initially clean buckled-dimer Si(100)-p(2×2) with 13.5 F atoms added per nm², one impact of a neutral 25 eV Xe atom, incident along the normal, on a line that passes 0.72 Å from F 1.0 Å above the top and 1.81 Å from Si 0.2 Å below the top, slab at 0 K; r2SCAN+rVV10 on r2SCAN geometries (remark: not checked against measurements; a longer run might end differently; one trajectory, not a mean); energy of the relaxed post-impact slab and all outgoing species at rest, relative to the initial slab plus the isolated projectile 4.20 eV